According to r2SCAN+rVV10, Ga/Cl co-substituted TiO₂ (α-PbO₂ type, 8 f.u., 1 Ga replacing Ti and 1 Cl replacing O) (most stable configuration found, fully relaxed cell, P1 symmetry) (remark: not checked against measurements; the α-PbO2-type cell's phonons weren't tested) has a length of the shortest cell axis of 4.610 Å, a second-longest unit-cell edge of 4.945 Å, a largest unit cell length of 5.607 Å, a cell volume divided by the number of formula units of 31.90 Å^3 and a largest deviation of an atom from its ideal position of 0.35 Å.

At the harmonic transition-state theory on optB88-vdW//rev-vdW-DF2 level, the reaction Cu(hfac)(vtms)* → Cu(vtms)* + hfac* on Al-terminated θ-CuAl2(001) precovered with 21.9 Cu per nm² (1.83 nm² cell, hfac: hexafluoroacetylacetonate, vtms: vinyltrimethylsilane, SiC5H12) (remark: the same calculation in rev-vdW-DF2 missed its lab check on clean surfaces' barriers; the saddle has no imaginary mode on a rigid slab; the surface itself rearranges; counts from the reactant's rearranged layer; the layer is metastable; may be too fast, as any rise to the separated fragments isn't counted) shows a log10 of the reactive uptake coefficient per gas-surface collision at T = 300 °C of 0.0.

At the r2SCAN on HSE06 geometries level, Ge on N's site in wurtzite AlN (P63mc) (charge +2, spin 3/2, about C3v symmetry, nucleus: N with 4 Al at 1.84 to 1.90 Å, 3.37 Å from the atom with the most spin, mean of 3 alike) shows a C_Q(¹⁴N) of 0.21 MHz and an integrated spin magnetization in the atom's Voronoi volume of 0.050 electrons.

According to rev-vdW-DF2, a cyclopentadienyl overlayer on NbSi₂(10-12) (Si-terminated) (surface cell area 2.05 nm²) has a work function at an adsorbate density of 2.0 nm⁻² of 4.17 eV, an average net Bader charge on each adsorbate at 2.0 nm^-2 of -0.64 e, a work function at an adsorbate density of 2.4 nm⁻² of 4.12 eV, an average net Bader charge on each adsorbate at 2.4 nm^-2 of -0.64 e, a work function at an adsorbate density of 3.4 nm⁻² of 4.00 eV and an average net Bader charge on each adsorbate at 3.4 nm^-2 of -0.64 e.

According to HSE, Ir on Ga's site in InGaZnO4 (P2/m) (Ga and Zn ordered in rows, charge +3, spin 1/2, about Cs symmetry, nucleus: In with 6 O at 2.15 to 2.33 Å, 3.73 Å from the atom with the most spin) (remark: the isotropic part lacks core polarization) has an indium-115 isotropic HFC constant of -8.02 MHz and a b(¹¹⁵In) (A∥ = a + 2b) of -0.15 MHz.

According to HSE, Cr on W's site beside an adatom of H in free-standing monolayer 2H-WSe2 (remark: the same atoms are lower as another defect; a hybrid suits the metal reservoir poorly; a lower bound, as the guest's own compounds aren't counted; not checked against measurements) has a neutral defect formation energy under W-rich conditions (Cr referenced to bcc Cr, H to H₂ gas) of 1.96 eV and a neutral defect formation energy under Se-rich conditions (Cr referenced to bcc Cr, H to H₂ gas) of 0.01 eV.

According to r2SCAN on r2SCAN+rVV10 geometries, an O atom (in C2H5O; bonded to C, and to 3 Ta of the surface) of reacted EtOH (split into C2H5O (on Ta) and H (on Ta)) on bare Ta(110) slab (0.81 nm⁻² coverage) (remark: other products may be lower) has a ground-state partial charge on O from Bader analysis of -1.27 e, a final-state Bader charge of O, including the core-hole charge of -0.80 e and a Bader electron gain ΔN of the adsorbate in response to core ionization (overestimates the transferred charge) of 0.42.

According to r²SCAN, vacancy-compensated Ba-doped Pca2₁ Hf₀.₅Zr₀.₅O₂, Ba on 6.25% of cation sites and vacancies on 3.12% of O sites ((001) film, +2% biaxial strain, Hf₁₅Zr₁₅Ba₂O₆₂ SQS cell, single domain, axis 1 = long axis, axis 3 ∥ P (fluorite reference)) (remark: not checked against measurements) has a 33 component of the piezoelectric stress tensor e of -2.19 C/m2, a 31 component of the piezoelectric stress tensor e of -3.67 C/m2, a 32 component of the piezoelectric stress tensor e of -2.79 C/m2, a 15 component of the piezoelectric stress tensor e of -0.82 C/m2 and a 24 component of the piezoelectric stress tensor e of 0.11 C/m2.

At the scalar-relativistic ωB97M-V level, a free pair of neutral molybdenum and rhodium atoms (lowest state found, E(AB) − E(A) − E(B)) (remark: not checked against measurements) shows a V(r = 0.3 Å) of 11117.6 eV, a V(r = 0.35 Å) of 7624.3 eV, a V(r = 0.4 Å) of 5310.8 eV, a V(r = 0.45 Å) of 3740.8 eV, a V(r = 0.5 Å) of 2723.3 eV and a V(r = 0.6 Å) of 1550.0 eV.

According to r²SCAN, an O vacancy (charge +2) in amorphous In-Ga-Zn oxide (In:Ga:Zn = 1:4:1) (remark: not checked against measurements; a learned potential made the glass; without the cell's charged background, about 0.2 eV higher per unit of positive charge; with the core hole its sign may differ; some sites include a lasting rearrangement of the glass) has an initial-state ΔE_B(O 1s) (mean for the defect's O neighbors within 4 Å, referenced to the same atoms in the defect-free cell, averaged over 8 sites) of 0.24 eV, an initial-state O 1s ⟨E_B(with defect) − E_B(without defect)⟩ over the same O atoms within 4 Å of the defect (minimum of 8 sites) of -0.02 eV and a defect-induced change in the average initial-state 1s binding energy of the same oxygen atoms within 4 Å of the defect (maximum across 8 sites) of 0.36 eV.

According to PBEsol on r2SCAN geometries, glide by [100] on the (010) slip plane of tetragonal niobium phosphide (I4₁md) (interlayer distance across the slip plane: 1.67 Å) (remark: not checked against measurements) has an unstable stacking fault energy γ_usf with relaxation only normal to the slip plane of 2689 mJ/m².

At the r²SCAN level, vacancy-compensated Mg-doped Pca2₁ Hf₀.₅Zr₀.₅O₂, Mg on 6.25% of cation sites and vacancies on 3.12% of O sites ((001) film, equibiaxial strain +2%, one SQS realization, cell contents Hf₁₅Zr₁₅Mg₂O₆₂) (remark: not checked against measurements) shows an a of 5.341 Å, a lattice constant b of 5.157 Å and a unit-cell dimension along the c axis of 5.036 Å.